Computed values

1. hafnium zirconium tantalum nitride HfZr2TaN4 (P3m1): PET-OMat-S (machine-learned potential) C44 117.5 GPa, Voigt-Reuss-Hill Poisson ratio ν_VRH 0.265, polycrystalline longitudinal sound velocity 6.538 km s⁻¹, transverse acoustic velocity vT in polycrystalline form 3.696 km s⁻¹, ΘD (elastic) 540.5 K
2. Mg3RhAg2 intermetallic (P4/mmm): PET-OMAD-S (machine-learned potential) C44 56.76 GPa, Voigt-Reuss-Hill Poisson ratio ν_VRH 0.298, polycrystalline longitudinal sound velocity 4.431 km s⁻¹, transverse acoustic velocity vT in polycrystalline form 2.377 km s⁻¹, ΘD (elastic) 309.6 K
3. La3In2Ga intermetallic (P-3m1): MACE-MPA-0 (machine-learned potential) C44 13.66 GPa, Voigt-Reuss-Hill Poisson ratio ν_VRH 0.347, polycrystalline longitudinal sound velocity 3.233 km s⁻¹, transverse acoustic velocity vT in polycrystalline form 1.566 km s⁻¹, ΘD (elastic) 169.4 K
4. magnesium zirconium carbide MgZr2C (R3m): MACE-MPA-0 (machine-learned potential) C44 23.34 GPa, Voigt-Reuss-Hill Poisson ratio ν_VRH 0.310